Calculated properties

zirconium disulfide (ZrS2) (space group P42/nmc, tetragonal); DFT (LDA); calculated band gap 0.63 eV [measured: ZrS2 (P-3m1): band gap 1.82 eV]
TlAu2Y (space group Fm-3m, cubic), at 1.5 GPa; revTPSS; calculated band gap 0.00 eV
β-tetraphosphorus pentasulfide, +0.75% uniaxial strain along [001]; r2SCAN+D3(BJ); maximum distance from S to its first-shell neighbors 2.129 Å; average Poisson strain -0.226 %
ordered Cd0.5Hg0.5Se0.5Te0.5 (space group R3m, rhombohedral); PET-OMAD-S (machine-learned potential); average volume per atom 31.5 Å3/atom
Ge2VBiS5 (space group P3m1, trigonal); HSEsol; calculated band gap 1.01 eV
NiLi3Na3O4 (space group P63mc, hexagonal); DFT-r2SCAN; net magnetic moment μ 0.18 Bohr magnetons per atom
SiH4 (space group Cmcm); DFT (LDA); average volume per atom 6.7 Å3/atom
ordered Sc0.4In0.4Ga0.2N (space group R3m, rhombohedral), -0.75% biaxial strain in the (0001) plane; DFT (LDA); average volume per atom 11.0 Å3/atom
NiPdCo2 (space group P21/m, monoclinic); DFT-r2SCAN; N(E) within ~0.2 eV of EF 0.949 states/eV per atom; spin polarization near EF -72.26 %; largest local spin magnetic moment μ_spin 2.032 μB
NbSiC2 (space group P3m1, trigonal); DFT-r2SCAN; c33 399.2 GPa; c44 44.78 GPa; Poisson's ratio (Voigt–Reuss–Hill average) 0.320; polycrystalline longitudinal sound velocity 8.025 km s⁻¹; polycrystalline transverse sound velocity 4.131 km s⁻¹; ΘD (elastic) 597.5 K
orthorhombic ZnSiN2 (space group Pna21); DFT-PBE; effective mass of electrons 0.32 m_0
In3GaAlN5 (space group R3m); mBJ; effective mass of electrons 0.16 m_0